First-principles data

Task: estimate the r2SCAN+U shifted to the HSE06 gap result for RbCeZn₂Cl₈ (space group R3̄, #148).
Answer: onset of direct absorption at 1 per μm 6.20 eV, calculated onset above band gap 1.33 eV, onset of direct absorption at 10 per μm 7.64 eV, direct absorption at 589 nm 0.00 per μm and efficiency of an ideal solar cell 0.5 μm thick by direct absorption 0.0 %

Task: estimate the r2SCAN shifted to the HSE06 gap result for Ca₃Al₂O₆ (tricalcium aluminate) (space group I4/mmm, #139).
Answer: onset of direct absorption at 1 per μm 5.38 eV, calculated onset above band gap 1.17 eV, onset of direct absorption at 10 per μm 6.57 eV, direct absorption at 589 nm 0.00 per μm and efficiency of an ideal solar cell 0.5 μm thick by direct absorption 0.0 %

Task: estimate the r2SCAN+rVV10 shifted to the HSE06 gap result for C10H14CuO4 (space group P21/c).
Answer: onset of direct absorption at 1 per μm 4.66 eV, calculated onset above band gap 0.97 eV, onset of direct absorption at 10 per μm 4.84 eV, direct absorption at 589 nm 0.00 per μm and efficiency of an ideal solar cell 0.5 μm thick by direct absorption 0.1 %

Task: estimate the r2SCAN shifted to the HSE06 gap result for KB₃SeO₇ (space group P2₁/c, #14).
Answer: onset of direct absorption at 1 per μm 6.16 eV, calculated onset above band gap 0.13 eV, onset of direct absorption at 10 per μm 6.25 eV, direct absorption at 589 nm 0.00 per μm and efficiency of an ideal solar cell 0.5 μm thick by direct absorption 0.0 %

Q: What does r2SCAN+rVV10 shifted to the HSE06 gap give for NaLiYCl₅ (space group C2/c, #15)?
A: The onset of direct absorption at 1 per μm is 6.40 eV, the calculated onset above band gap is 0.07 eV, the onset of direct absorption at 10 per μm is 6.62 eV, the direct absorption at 589 nm is 0.00 per μm and the efficiency of an ideal solar cell 0.5 μm thick by direct absorption is 0.0 %.

Q: What does r2SCAN shifted to the HSE06 gap give for AgTiF₅ (space group Immm, #71)?
A: The onset of direct absorption at 1 per μm is 3.48 eV, the calculated onset above band gap is 0.11 eV, the onset of direct absorption at 10 per μm is 3.57 eV, the direct absorption at 589 nm is 0.00 per μm and the efficiency of an ideal solar cell 0.5 μm thick by direct absorption is 1.3 %.

Task: estimate the r2SCAN shifted to the HSE06 gap result for CdHf(PO4)2 (space group C2/m).
Answer: onset of direct absorption at 1 per μm 6.32 eV, calculated onset above band gap 0.71 eV, onset of direct absorption at 10 per μm 6.96 eV, direct absorption at 589 nm 0.00 per μm and efficiency of an ideal solar cell 0.5 μm thick by direct absorption 0.0 %

Task: estimate the r2SCAN shifted to the HSE06 gap result for Sr₂AmO₄ (space group Pbam, #55).
Answer: onset of direct absorption at 1 per μm 3.40 eV, calculated onset above band gap 0.60 eV, onset of direct absorption at 10 per μm 5.04 eV, direct absorption at 589 nm 0.00 per μm and efficiency of an ideal solar cell 0.5 μm thick by direct absorption 1.7 %